Computed values

| formula | symmetry | system | functional | result |
|---|---|---|---|---|
| Ba4FeNiO8 | Pc | +2.25% biaxial strain in the (001) plane | DFT (PBE) | unit-cell edge length a 6.260 Å; lattice constant b 7.882 Å; unit-cell edge length c 11.30 Å; D_calc 5.380 g cm⁻³; average distance from each atom to its closest neighbor 2.050 Å; minimum first-shell coordination distance d_min of Fe 1.784 Å |
| Mo2SSe3 | P3m1 | (0001) biaxial strain, ε = +0.75% | PBE+D3(BJ) | unit-cell edge length a 3.270 Å; unit-cell edge length c 12.52 Å; D_calc 6.601 g cm⁻³; average distance from each atom to its closest neighbor 2.491 Å; minimum first-shell coordination distance d_min of Mo 2.418 Å; longest Mo bond length in the first coordination shell 2.535 Å |